When strontium hafnium titanium oxide (Sr4HfTi3O11) (Pm, No. 6) is calculated with PBEsol, the magnetic moment per atom is 0.08 μB per atom.
We ran r²SCAN on calcium silver gold phosphide (CaAgAu3P2) (Amm2, No. 38) and found that its density is 10.00 g/cc, its mean nearest-neighbor separation is 2.516 Å, its unit cell dimension a is 4.139 Å, its unit cell dimension b is 11.63 Å, its c-axis length is 11.05 Å and its mean Ag–neighbor distance (9 nearest neighbors) is 2.853 Å.
We ran PBEsol+DMFT on V substituting for Hf (site 2 of 2) in Hf5NbN6 (R32) (1 in 20) and found that its maximum dynamically screened moment of a d shell in the paramagnetic state is 0.404 μB and its largest instantaneous d-shell moment m_inst is 1.741 μB.
We ran PBEsol on LaAg2Sn2 (I4/mmm) and found that its calculated band gap is 0.00 eV.
When W4STe7 (P3m1, No. 156) is calculated with r2SCAN+rVV10, the unit cell dimension a is 3.487 Å and the c-axis length is 28.03 Å.
We ran r2SCAN+D3(BJ) on LaLu2AlO6 (Pmn21) and found that its ΔHf is -3.50 eV/atom.
When TiPdNiAu intermetallic (I-4m2, No. 119) is calculated with PBEsol, the frequency of the lowest Γ-point optical mode (negative values denote imaginary frequencies) is 151.3 cm-1.
When a (010) slab of Ta5Ru6Pt intermetallic (Immm, No. 71) (t_film = 10.2 Å) is calculated with r2SCAN+SOC, the N(E) within ~0.2 eV of EF is 0.540 states/eV per atom.
We ran MS0 on SrIn2Bi intermetallic (Pmmn, No. 59) and found that its N(E) within ~0.2 eV of EF is 0.336 states/eV per atom.
When Hf3PdNiCuAl3 (P-6) is calculated with PBEsol, the atomic volume is 16.1 A^3/atom.
When Ca2MgPAs (Cmc2_1, No. 36) is calculated with LDA, the calculated largest spacing between adjacent energy levels near the Fermi level is 1.254 eV and the calculated highest occupied to lowest unoccupied eigenvalue gap is 1.254 eV.
When a (11-20) slab of potassium yttrium oxide (KYO2) (P6_3/mmc, No. 194) (t_film = 8.6 Å) is calculated with HSE06, the mean nearest-neighbor separation is 2.295 Å, the separation of the film's two opposite outermost atomic planes is 8.256 Å and the smallest interatomic separation is 2.126 Å.
When a (001) slab of uranium manganese phosphide (UMn4P2) (P4_2/mnm, No. 136) (t_film = 8.9 Å) is calculated with r²SCAN (remark: doubtful: it includes the strain energy of another functional's geometry), the surface energy γ is 2.83 J m⁻².
We ran PBEsol on the MgCd2S2Se(100) surface (Imm2, No. 44) (t_film = 8.3 Å) and found that its surface energy γ is 0.45 J m⁻².
When the Pd_Ru defect in Ta3Ru intermetallic (Pm-3n, No. 223) (1 out of 8) is calculated with AM05 (remark: doubtful: it includes the strain energy of another functional's geometry), the ΔE_sub is 0.18 eV.
When lanthanum lutetium oxide (LaLuO3) (P6_3/mmc, No. 194) is calculated with HSE06, the unit cell dimension a is 3.807 Å, the c-axis length is 12.89 Å, the density is 7.426 g/cc, the mean nearest-neighbor separation is 2.231 Å and the smallest interatomic separation is 2.174 Å.
When a (100) slab of Ru3Rh intermetallic (Imm2, No. 44) (t_film = 8.1 Å) is calculated with optB88-vdW (remark: doubtful: it includes the strain energy of another functional's geometry), the surface energy γ is 3.42 J m⁻².
When the (010) surface of TaV5C6 (C2/m) (13.3 Å film) is calculated with MS1 (remark: doubtful: it includes the strain energy of another functional's geometry), the surface energy γ is 3.08 J m⁻².
We ran HLE17 on the Gd_Nb defect in B-Nb2O5 (C2/c, No. 15) (1 out of 8) and found that its calculated largest spacing between adjacent energy levels near the Fermi level is 1.293 eV and its calculated highest occupied to lowest unoccupied eigenvalue gap is 0.065 eV. When undoped Nb2O5 (U3O8 type) is measured, the band gap is 3.3 eV.
When copper tin antimonide (CuSnSb) (F-43m, No. 216) is calculated with HSE06, the calculated highest occupied to lowest unoccupied eigenvalue gap is 0.088 eV.
We ran PBEsol on the Ga_Hg defect (site 1 of 3) in CdHg6SeTe6 (Imm2, No. 44) (1 out of 12) (remark: doubtful) and found that its ΔE_sub is 0.12 eV.
We ran PBEsol on YTiPd6 intermetallic (Pmm2, No. 25) and found that its N(E) within ~0.4 eV of EF is 0.497 states/eV per atom.
We ran r²SCAN on the orthorhombic LaTiO3(100) surface (Pnma, No. 62) (t_film = 11.2 Å) and found that its mean nearest-neighbor separation is 2.049 Å, its separation of the film's two opposite outermost atomic planes is 10.22 Å and its smallest interatomic separation is 1.839 Å.
We ran PET-OMAD-S (machine-learned potential) on potassium sodium palladium selenide (KNaPdSe2) (Cmc2_1, No. 36) and found that its frequency of the lowest Γ-point optical mode (negative values denote imaginary frequencies) is 37.93 cm-1.
When the Rb5Cl4I(110) surface (I4/mmm, No. 139) (t_film = 10.1 Å) is calculated with r²SCAN, the calculated minimum vertical band gap is 4.756 eV.
We ran r2SCAN+SOC on a (11-20) slab of zinc indium antimonide (Zn2InSb2) (P-3m1, No. 164) (t_film = 8.6 Å) and found that its N(E) within ~0.2 eV of EF is 0.367 states/eV per atom.
When a (100) slab of Ca2AgIn intermetallic (Pmma, No. 51) (t_film = 10.5 Å) is calculated with HSE06, the calculated band gap is 0.00 eV.
When yttrium aluminum indium telluride (YAl2In3Te6) (C2/m, No. 12) is calculated with PBEsol, the ΔHf is -0.46 eV/atom.
We ran r2SCAN+D3(BJ)-ATM on P substituting for O (site 4 of 4) in Zn3Ta2O8 (C2/c) (1 in 16) and found that its total spin magnetic moment of the cell is 1 μB and its largest on-site spin moment is 0.432 μB.
We ran r²SCAN on the Sc_Pd defect (site 3 of 3) in vysotskite (PdS) (P4_2/m, No. 84) (1 out of 16) and found that its unit cell dimension a is 6.499 Å, its c-axis length is 6.680 Å, its ⟨dNN⟩ (dopant site, 4-fold coordination) is 2.544 Å and its atomic volume change ΔΩ/Ω0 is 1.433 %.
When a (010) slab of titanium vanadium silicide (Ti2VSi3) (Amm2, No. 38) (t_film = 7.5 Å) is calculated with PBEsol, the work function is 4.48 eV.
When cadmium magnesium oxide (CdMg2O3) (Cmc2_1, No. 36) is calculated with CAM-B3LYP, the calculated band gap is 6.23 eV.